Task: estimate the PBEsol ΔSCF on r²SCAN geometries result for sodium on the zinc site complexed with a hydrogen interstitial defect in sphalerite (ZnS) (charge 0, atom: S with 1 H at 1.35 Å and 3 Zn at 2.40 Å, 1.4 Å from the defect) (remark: such values missed their lab check, which had only other elements).
Answer: core-level S 2p binding-energy shift (relative to the perfect crystal) 1.10 eV

Task: estimate the r2SCAN result for Be on Ga's site next to S on O's site in β-Ga2O3 (space group C2/m) (charge +1, on the Ga site with 4 O at 1.84 to 1.87 Å and the O site with 3 Ga at 1.84 to 1.94 Å, atom: S with 1 O at 1.71 Å, 1 Be at 2.14 Å and 2 Ga at 2.34 to 2.61 Å, part of the defect).
Answer: Bader charge of S (ground state) -0.14 e

Task: estimate the r2SCAN result for MgZnO2:Ge (Pmc2₁, No. 26) with Ge substituting for 3.12% of the Zn (6.6×10²⁰ cm⁻³) (ordered alloy, periodic array of neutral dopants, at the undoped r2SCAN lattice, site symmetry m, no spin-orbit coupling) (remark: not checked against measurements; another form is close in energy, and other methods may prefer it).
Answer: band velocity relative to the undoped band's (corrected for the array's band folding, conduction band, at the level that one electron per dopant would reach) 0.94, spectral weight kept by the unfolded band (conduction band, at the level that one electron per dopant would reach) 87 %, share of the band on Ge (conduction band, at the level that one electron per dopant would reach) 2.2 % and share of the band on the replaced atom before doping (conduction band, at the level that one electron per dopant would reach) 1.0 %

Q: What does harmonic transition-state theory on rev-vdW-DF2 give for the reaction H2* → 2 H* on Ni/Si-terminated NiSi(111) precovered with 1.9 (EtCp) per nm² (1.54 nm² cell) (remark: this method missed its lab check on clean surfaces' barriers)?
A: The log10 of the forward rate constant in s⁻¹ (200 °C) is 8.2, the log10 of the forward rate constant in s⁻¹ (300 °C) is 8.6, the log10 of the forward rate constant in s⁻¹ (400 °C) is 8.8 and the log10 of the backward rate constant in s⁻¹ (300 °C, per site at unit coverages) is 1.5.

Q: What does DD-r²SCAN give for a substitutional sulfur impurity complexed with a substitutional selenium impurity in Si (net spin 1 μB at charge +1 and 0 μB at charge 0) (remark: depends on the cell's size; such values missed their lab check)?
A: The emission width at 0 K (electron capture at charge +1) is 0.04 eV and the emission width at 0 K (hole capture at charge 0) is 0.05 eV.

Q: What does HSE06 give for oxygen on the arsenic site complexed with silicon on the gallium site in GaAs (charge -1, spin 1/2, about Cs symmetry, nucleus: Ga with 3 As at 2.53 to 2.69 Å and 1 Ga at 2.84 Å, with the most spin, mean of 2 alike) (remark: this charge is never the stable one; the isotropic part lacks core polarization)?
A: The principal ⁶⁹Ga hyperfine value (smallest in size) is 2575 MHz, the principal ⁶⁹Ga hyperfine value (middle in size) is 2592 MHz and the principal ⁶⁹Ga hyperfine value (largest in size) is 2635 MHz.

Task: estimate the HSE06 on r²SCAN geometries result for a Zn atom (bonded to 4 O; to 5 O without the defect; 2.42 Å from the defect) at an O vacancy (charge +2; the missing O was bonded to 1 In, 1 Ga and 1 Zn; nearest metals In at 2.2 Å, Ga at 2.3 Å, Zn at 2.4 Å, Zn at 3.2 Å and Zn at 3.3 Å) in amorphous In-Ga-Zn oxide (In:Ga:Zn = 1:1:2) (remark: such values missed their lab check; a learned potential made the glass).
Answer: quadrupole coupling C_Q of ⁶⁷Zn 19.9 MHz

Task: estimate the r²SCAN+rVV10 result for GaMe3 adsorbed on bare RuO2(110) (coverage 0.85 per nm², intact) (remark: the slab's magnetism is unchecked; the slab's magnetism is probably much exaggerated; at best metastable, as a reacted form is lower in r2SCAN+rVV10).
Answer: shortest bond from adsorbate C to surface Ru 2.36 Å, shortest bond from adsorbate Ga to surface O 2.01 Å, largest change in Ga-C bond length on adsorption 0.137 Å and largest change in C-H bond length on adsorption 0.010 Å

Task: estimate the r²SCAN with half a core hole result for an O atom (neighbours In at 2.10 Å (which has 5 O), In at 2.11 Å (5 O), In at 2.14 Å (5 O); 1.68 Å from the defect) at an O vacancy (charge +2; the missing O was bonded to 3 In and 1 Zn; nearest metals In at 2.2 Å, In at 2.3 Å, Zn at 2.7 Å, In at 2.7 Å and In at 3.4 Å) in amorphous InZnO_x (In/Zn = 5/1) (remark: such values missed their lab check; a learned potential made the glass).
Answer: shift of the onset of the O K-edge absorption (relative to the same atom without the defect) 0.22 eV and shift of the centroid of the O K-edge absorption (relative to the same atom without the defect) 0.02 eV

Task: estimate the RPBE ΔSCF on r²SCAN+rVV10 geometries result for a Pt atom (in C8H13Pt; bonded to 7 C, and to Al of the surface) of the adsorbed product of the step Pt(MeCp)Me3 → Pt(MeCp)Me2* + Me* on clean Al(111) surface (coverage 0.91 per nm²) (remark: its lab check passed, but had no case like this; its calibration, in a metal, may not carry over; the product may have lower forms; less sure for a transition metal in a compound).
Answer: core-level Pt 4f7/2 binding energy (from the Fermi level, calibrated to one measured line) 72.67 eV

Q: What does RPBE//r²SCAN+rVV10 give for the reaction Si2H6(g) → Si2H5* + H* (dissociative adsorption) at neighbouring atoms of two dimers in one row (bare Ge and bare Ge) on clean Ge(001)-2×1 (2.56 nm² cell) (remark: r2SCAN+rVV10 missed its lab check on barriers)?
A: The activation barrier (from the adsorbed state) is 0.50 eV, the transition-state energy (relative to the separated reactants) is 0.75 eV, the reverse barrier is 1.27 eV and the overall barrier (largest rise from any state to a later one) is 0.75 eV.

Q: What does LAK ΔSCF on r²SCAN geometries give for a Ga atom (with a share of the trapped electrons; neighbours O at 1.89, 1.94, 1.98 and 2.06 Å; nearest metal In at 2.71 Å; 2.72 Å from the defect) at an O vacancy holding one H (charge -1; as H on metal; the missing O was bonded to 4 In; nearest metals In at 2.0 Å, In at 2.5 Å, In at 2.5 Å, Ga at 2.7 Å and In at 3.2 Å) in amorphous 10:1:1 indium-gallium-zinc oxide (remark: not checked against measurements; a learned potential made the glass; it may ionize in a larger cell; metals trap two of the electrons, and in HSE06 such forms are almost never as stable as charge +1; includes a lasting rearrangement of the glass; without the cell's charged background, about 0.2 eV higher per unit of positive charge)?
A: The core-level Ga 2p binding-energy shift (relative to its element's mean in the defect-free film) is -0.45 eV.

Q: What does a mean-field microkinetic model on rev-vdW-DF2 (worse than guessing on published processes) give for thermal ALD of Ir on Ir(211) from Ir(CH2CHCHCH2)Cp, then N2H4 (doses: 10 Pa for 2 s then 100 Pa for 10 s, with 5 s purges) (remark: this model missed its lab check; every site acts as a step edge in the model; the precursor already loosens a ligand as it lands; the model has no sink for the precursor's carbon, so any that stays limits growth; no growth of Ir, with solid C favoured; that may be false, as this functional puts deposition too far uphill; not yet steady; a gap in growth may be false, as a full layer can jam in the model)?
A: The net Ir growth per cycle (300 °C) is 0.025 atoms/nm².

Task: estimate the r²SCAN molecular dynamics result for the recoil ejection of In from the surface of clean In0.5Ga0.5As(110) surface (kick 50° from the outward normal at a random open azimuth to the In atom, which has 3 In-As bonds to the surface and lies 0.71 Å below the highest atom, 1.46 nm² cell at 0 K, one trajectory after a recoil of 9.646 eV) (remark: may be off, as the trajectory didn't conserve energy well).
Answer: magnetic moment within the In's atomic spheres (at 164.8 fs) 0.00 μB, magnetic moment within the In's atomic spheres (at 193.19 fs) 0.00 μB, magnetic moment within the In's atomic spheres (at 228.95 fs) 0.02 μB and magnetic moment within the In's atomic spheres (at 269.92 fs) 0.14 μB

Q: What does rev-vdW-DF2 give for an ordered monolayer of the phosphonic acid C4H11O3P (R-PO(OH)2 → RPO3H* + H*, R = butyl, H* on a surface anion) on clean AlN(10-10) surface (3.24 molecules per nm², 1 per cell) (remark: this kind of calculation missed its lab check; such changes were mostly too negative; protons moved, so the layer isn't quite the equation's product)?
A: The change in work function on coating (the step in the vacuum level, with no band bending) is 0.69 eV.

Q: What does r2SCAN give for HfO2 + 6.25 at.% Lu (cation basis), orthorhombic Pbca, antipolar, with 1.56% of O sites empty to balance the dopant charge (clamped to the polar phase's (001) plane at -2% biaxial strain, in its own lowest orientation, one quasi-random Hf30Lu2O63 cell) (remark: not checked against measurements)?
A: The shortest edge of the pseudocubic cell is 4.940 Å, the middle edge of the pseudocubic cell is 5.149 Å and the longest edge of the pseudocubic cell is 5.250 Å.

Task: estimate the RPBE on r²SCAN geometries result for Cr dissolved in WN (space group Pm-3m) (rich limits set by the pure elements or spontaneous vacancies, ignoring other compounds) (remark: not checked against measurements).
Answer: equilibrium activation energy of diffusion as an interstitial, from its most stable site (W-rich) 5.71 eV and equilibrium activation energy of diffusion as an interstitial, from its most stable site (N-rich) 5.71 eV

Task: estimate the PBEsol on r²SCAN+rVV10 geometries result for an isolated slab with 6 metal-atom layers built from bulk P21/c ZrO2 in the (-111) orientation (with 2 H2O taken up on each face, doped with 1 Ge for Zr per 44 Å² cell, dopants in the second cation layer) (remark: the same calculation in r2SCAN+rVV10 missed its lab check).
Answer: segregation energy from the film's middle (negative if favorable) -0.111 eV per Ge

Task: estimate the PBEsol on r²SCAN geometries result for Au migration by the vacancy mechanism in TaN (space group P-62m) (on Ta's site, paired with a vacancy of Ta, rich limits set by the pure elements or spontaneous vacancies, ignoring other compounds) (remark: the same calculation in r2SCAN missed its lab check; may not be converged with the cell's size; diffusion in real samples may be far faster).
Answer: activation energy of diffusion with equilibrium vacancies (Ta-rich) 6.78 eV and activation energy of diffusion with equilibrium vacancies (N-rich) 4.09 eV

Q: What does r2SCAN give for rhodium diffusing by the vacancy mechanism in TiSi2 (space group Fddd) (starting from Rh on Si's site and a vacancy of Si, whose lowest pair has Rh moved to Ti's site, axes a < b < c) (remark: not checked against measurements; activation energies built on it missed their lab check)?
A: The migration barrier (in all three dimensions) is 1.45 eV and the top of the highest hop in which the guest moves (above the lowest guest-vacancy pair) is 1.45 eV.

Task: estimate the PBEsol result for a coherent, periodic (111) multilayer of perovskite-phase BaTiO3 and BaZrO3 (2 and 2 cation planes in turn, stress-free, space group P1, pseudocubic axes a ≤ b ≤ c) (remark: the same calculation in PBEsol on the r2SCAN+rVV10 structure missed its lab check).
Answer: optical permittivity along a 5.67, optical permittivity along b 5.60 and optical permittivity along c 5.59

Q: What does r2SCAN give for C trapped at a vacancy of B in TaB2 (space group P6/mmm) (C next to 3 B) (remark: the real crystal is probably full of vacancies, unlike this ideal one)?
A: The shortest C-B distance is 1.68 Å and the distance of C from the nearest ideal B site (a vacated one) is 0.00 Å.

Q: What does HSE06 give for boron on the phosphorus site in ordered Ga0.25Al0.75P (space group P-43m) (an ordered alloy, with the pure elements as reservoirs) (remark: not checked against measurements)?
A: The formation energy with Fermi level in mid gap is 3.80 eV, the most stable charge with Fermi level in mid gap is -1 e, the formation energy with Fermi level at valence band top (charge 0) is 4.40 eV, the formation energy with Fermi level at valence band top (charge -1) is 4.96 eV and the formation energy with Fermi level at valence band top (charge -2) is 6.15 eV.

Task: estimate the PBEsol result for P substituting for Ru at the coincidence interface of RuAl(110) with Ti(0001) (one solute atom per 1.26 nm², matched at 10:18 surface cells, rotated by 5.3°, Ti strained by -2.2% and -4.2%) (remark: the same calculation in r2SCAN missed its lab check; an idealized interface, with no sites tried inside the Ti; the conductor would break within itself first).
Answer: Rice-Wang change in the work of separation per solute atom (negative if embrittling) (solute on the Ti fracture surface) -2.00 eV

Q: What does r²SCAN+rVV10 give for the band of the O-H stretch of hydrogen-bonded OH bonded to Si (one mode per cell) at the reacting site after the step O-Hf(OMe)3* → O-HfH(OMe)2* + H2C=O (earlier: Hf(OMe)4 monomer binds at O-H and loses OMe as MeOH) on hydroxylated (101) face of α-cristobalite SiO2 with 4.9 OH nm⁻² present as single silanols (1.6 nm² cell) (remark: such values missed their lab check in r2SCAN+rVV10; the product may have lower forms)?
A: The harmonic wavenumber is 3264 cm-1 and the harmonic wavenumber with D in place of H is 2387 cm-1.

Q: What does r²SCAN on r²SCAN+rVV10 geometries give for an unsupported 12-cation-layer (101) slab cleaved from ferroelectric o-HfO2 (Pca21) (polar axis c, with 3 H2O taken up on each face and 1 × (H⁺ taken off on the positive face and H⁺ added on the negative face) per 36 Å² cell) (remark: not checked against measurements; the bare film is only metastable)?
A: The energy change from the bare film (per cell, taking up H2O, negative if favorable) is -10.817 eV.

Q: What does optB88-vdW//rev-vdW-DF2 give for the reaction Rh(acac)(cod)* + O* → Rh(cyclo[CH2CH2CHCHCH2CHCHCH])(acac)* + OH* on Rh(100) (acac: acetylacetonate, cod: 1,5-cyclooctadiene) (remark: this method puts whole depositions too far uphill)?
A: The reaction energy (each species adsorbed separately) is -0.18 eV.

Q: What does DLPNO-CCSD(T)/CBS//B3LYP-D4 plus ωB97M-V/SMD solvation give for aqueous Si–N hydrolysis of the Si(OH)3-NHSiH3 cluster model of SiN_x with water as the attacking species (no further explicit waters, etchant at 1 mol/L, an alternative to the lowest path found, associative path) (remark: this method missed its lab check; ωB97M-V's Si-N barriers are far below those from measured etch rates)?
A: The Gibbs energy barrier at 25 °C (largest rise from the reactants or any minimum reached first) is 136.8 kJ/mol.

Q: What does RPBE on rescaled rev-vdW-DF2 geometries give for a single Mg-for-Ti substitution 5.1 Å under the mixed Si–Ti termination of TiSi(210) (axes b < c < a) (remark: the same calculation in rev-vdW-DF2 missed its lab check on pure metals)?
A: The substitution energy (Mg taken from solid Mg, Ti returned to solid Ti) is 2.27 eV.

Q: What does PBEsol give for chlorine atoms randomly occupying iridium lattice sites in IrAl (space group Pm-3m) (11.8 per 100 lattice sites, or 24% of the Ir sites) (remark: the lattice partly rebuilt itself on relaxing; a cell changed shape, which a film might not allow; not fully relaxed)?
A: The typical distance from Cl to the nearest Cl is 2.88 Å, the typical distance from Cl to the nearest Ir is 2.61 Å, the typical distance from Cl to the nearest Al is 2.31 Å, the typical distance from Ir to the nearest Ir is 2.91 Å, the typical distance from Ir to the nearest Al is 2.49 Å and the typical distance from Al to the nearest Al is 2.82 Å.

Task: estimate the HSE06 result for vanadium on the indium site in ordered In0.25Al0.75As (space group P-43m) (an ordered alloy) (remark: this method missed its lab check on levels).
Answer: emission width at 300 K (hole capture at charge -1) 0.24 eV

Task: estimate the harmonic transition-state theory on optB88-vdW//rev-vdW-DF2 result for the reaction AlH3(N(CH3)3)* → AlH2(N(CH3)3)* + H* on Mo(110) precovered with 2.3 (Cp) per nm² (1.75 nm² cell) (remark: the same calculation in rev-vdW-DF2 missed its lab check on clean surfaces' barriers; may be too fast, as any rise to the separated fragments isn't counted).
Answer: log10 of the reaction probability per collision from the gas (300 °C, if the layer doesn't block it) 0.0